DFT results

Calculations on intermetallic Ca2Pt2Cd (space group Immm) with r2SCAN (remark: not checked against measurements) yield a Sharvin conductance per unit area through the (001) plane of 0.362 ×10¹⁵ S/m², a Sharvin conductance per unit area through the (100) plane of 0.569 ×10¹⁵ S/m², a Sharvin conductance per unit area through the (010) plane of 0.537 ×10¹⁵ S/m², a Sharvin conductance per unit area through the (110) plane of 0.574 ×10¹⁵ S/m², a Sharvin conductance per unit area through the (101) plane of 0.565 ×10¹⁵ S/m² and a Sharvin conductance per unit area through the (011) plane of 0.500 ×10¹⁵ S/m².
With r²SCAN with spin–orbit coupling, we obtain for lutetium aluminum silicide (LuAlSi) (space group Cmcm) (remark: not checked against measurements) a Sharvin conductance per unit area through the (001) plane of 0.367 ×10¹⁵ S/m², a Sharvin conductance per unit area through the (100) plane of 0.526 ×10¹⁵ S/m², a Sharvin conductance per unit area through the (010) plane of 0.286 ×10¹⁵ S/m², a Sharvin conductance per unit area through the (110) plane of 0.499 ×10¹⁵ S/m², a Sharvin conductance per unit area through the (101) plane of 0.470 ×10¹⁵ S/m² and a Sharvin conductance per unit area through the (011) plane of 0.361 ×10¹⁵ S/m².
Calculations on intermetallic YMg2Cu9 (space group P6_3/mmc) (r2SCAN-relaxed structure) with PBEsol yield a Sharvin conductance per unit area through the (0001) plane of 0.751 ×10¹⁵ S/m², a Sharvin conductance per unit area through the (10-10) plane of 0.422 ×10¹⁵ S/m², a Sharvin conductance per unit area through the (11-20) plane of 0.435 ×10¹⁵ S/m² and a Sharvin conductance per unit area through the (10-11) plane of 0.461 ×10¹⁵ S/m².
With r2SCAN, we obtain for intermetallic Ni2AuSn4 (space group R-3m) (remark: not checked against measurements) a Sharvin conductance per unit area through the (0001) plane of 0.425 ×10¹⁵ S/m², a Sharvin conductance per unit area through the (10-10) plane of 0.673 ×10¹⁵ S/m², a Sharvin conductance per unit area through the (11-20) plane of 0.650 ×10¹⁵ S/m², a Sharvin conductance per unit area through the (10-11) plane of 0.671 ×10¹⁵ S/m² and a ⟨G/A⟩ in the ballistic limit, averaged over all plane normals of 0.579 ×10¹⁵ S/m².